tetragonal Ni-Ga compound Ni3Ga in #139
functional: HISS
remark: doubtful: the average over energy may be far from the value at the Fermi level itself, and can even change the other way
electronic DOS in a window of about ±0.2 eV centered on the Fermi energy: 0.390 states/eV per atom

tetragonal neptunium(IV) chloride in #141
functional: sX-LDA
net magnetic moment μ: 0.60 μB per atom

trigonal Ba3SrGe2O6 in #164, +1% biaxial strain in the (10-10) plane
functional: PET-OMat-S (machine-learned potential)
energy relative to the unstrained structure: 0.468 meV per atom
mean in-plane stress σ_∥ (positive = tensile): 0.707 GPa

tetragonal Rh-Co-Ni-Al compound RhCo3Ni2Al6 in #139
functional: MACE-MPA-0 (machine-learned potential)
formation energy per atom: -0.68 eV/atom

orthorhombic Hf-Rh-Cu compound Hf4RhCu in #65
functional: PBEsol
remark: doubtful: two programs disagree under PBEsol
refractive index at a wavelength of 589 nm: 3.473
optical extinction coefficient at a wavelength of 193 nm: 2.353

A15 Cr3Ge, -0.5% uniaxial strain along [111]
functional: mBEEF
average volume per atom: 11.4 Å³/atom

tetragonal Sr3HfZrO7 (strontium hafnium zirconium oxide) in #107
functional: HSE06
computed band gap: 4.84 eV

UNi5 in F-43m
functional: BEEF-vdW
average volume per atom: 13.1 Å³/atom

ZnPb2Sn3Te5Se in Cm
functional: PET-MAD-S 1.6 (machine-learned potential)
average volume per atom: 33.2 Å³/atom

tetragonal Cr-Ni-Al compound CrNi2Al3 in #123
functional: r2SCAN
remark: not the ground state
density ρ: 5.546 g cm⁻³
average nearest-neighbor distance: 2.511 Å
a-axis length: 2.888 Å
lattice parameter c: 8.985 Å
⟨d_NN⟩ (Cr site, 14-fold coordination): 2.764 Å

rhombohedral Na3Ag3As2 (sodium silver arsenide) in #166
functional: PBEsol
average volume per atom: 22.6 Å³/atom

triclinic C22H24Te4 in #2
functional: HSE06+D3(BJ)
remark: doubtful: the cell isn't fully relaxed
average volume per atom: 11.1 Å³/atom

monoclinic HfZr3Se12 (hafnium zirconium selenide) in #8, +3% uniaxial strain along [010], other dimensions held
functional: r2SCAN+D3(BJ)
electron effective mass m*: 0.43 m0

monoclinic Y-Fe-In compound YFeIn in #12, at 4 GPa
functional: r2SCAN
net magnetic moment μ: 0.37 μB per atom

trigonal Zn6S5Se in #157
functional: vdW-DF-cx
computed lowest direct band-gap energy E_dir: 2.217 eV

monoclinic Bi3SbS3 in #11, -1% biaxial strain in the (100) plane
functional: LDA
remark: doubtful
electron effective mass m*: 0.41 m0

orthorhombic HfTi2SiO8 in #59
functional: HSE06
threshold energy for strong absorption (10 per micrometer): 4.311 eV
reflectance R at λ = 589 nm: 15.23 %
refractive index at a wavelength of 589 nm: 2.280
optical extinction coefficient at a wavelength of 589 nm: 0.000
refractive index at a wavelength of 193 nm: 1.984
optical extinction coefficient at a wavelength of 193 nm: 0.860

trigonal VTi2Si2C5 in #156, +3% biaxial strain in the (11-20) plane
functional: PBEsol
electronic DOS in a window of about ±0.2 eV centered on the Fermi energy: 0.502 states/eV per atom
spin polarisation of the electronic states near the Fermi level: 25.12 %
maximum atom-resolved spin moment: 0.307 μB
mean in-plane stress σ_∥ (positive = tensile): 10.14 GPa

TiMoCo5Pt in Pmm2
functional: r2SCAN
incompressibility: 263 GPa

rhombohedral stannic selenide in #166, on the lattice of ZrSe2
functional: r2SCAN+D3(BJ)
computed lowest direct band-gap energy E_dir: 0.832 eV
measured: unstrained SnSe2 (CdI2 type (C6), P-3m1): smallest direct gap 1.62 eV (direct transition, optical absorption)

tetragonal Mn-Fe-Ni compound MnFe3Ni12 in #123
functional: PBEsol
incompressibility: 221 GPa

trigonal Cd2Hg3ZnS6 (cadmium mercury zinc sulfide) in #156
functional: HSE06
computed lowest direct band-gap energy E_dir: 1.150 eV
hole conductivity effective mass (directional harmonic mean): 0.338 m0

tetragonal Mn-Ir-Zn compound Mn2Ir3Zn in #123
functional: vdW-DF-cx
remark: not the ground state
electronic DOS in a window of about ±0.2 eV centered on the Fermi energy: 0.894 states/eV per atom
spin polarisation of the electronic states near the Fermi level: 8.35 %
maximum atom-resolved spin moment: 0.689 μB

tetragonal Mn-Fe-Al compound MnFe5Al6 in #123, +1.12% shear strain between [110] and [001]
functional: PBEsol
electronic DOS in a window of about ±0.4 eV centered on the Fermi energy: 1.081 states/eV per atom
spin polarisation of the electronic states near the Fermi level: -58.63 %
maximum atom-resolved spin moment: 2.085 μB
energy relative to the unstrained structure: 0.683 meV per atom
shear stress τ: 1.666 GPa

trigonal TiNbC (titanium niobium carbide) in #156, P3m1 order with 25% unlike pairs
functional: r2SCAN
electronic DOS in a window of about ±0.4 eV centered on the Fermi energy: 0.707 states/eV per atom
E_rel (reference: P-3m1 ordering, 12% unlike pairs): 10.74 meV per atom

BaZrPI in R3m
functional: MS0
mean magnitude of the group velocity on the Fermi surface: 1.713 10⁵ m/s

monoclinic Cs2Mg2KTlTe4 in #8
functional: HSE06
average volume per atom: 43.1 Å³/atom

Ga3Al3As2Sb4 in P3m1
functional: SG4
average volume per atom: 26.8 Å³/atom

orthorhombic BaCaHf2O6 (barium calcium hafnium oxide) in #25
functional: vdW-DF-cx
remark: doubtful
hole conductivity effective mass (directional harmonic mean): 1.605 m0

Ag5Cu2Au in Pm
functional: MACE-MPA-0 (machine-learned potential)
ΔE vs. Pmm2 order: 16.55 meV per atom

cubic Ti-Ag compound TiAg in #221, on the lattice of TiRu
functional: AM05
remark: doubtful
net magnetic moment μ: 0.21 μB per atom

trigonal Lu2AsTe in #164
functional: HISS+SOC
computed band gap: 0.00 eV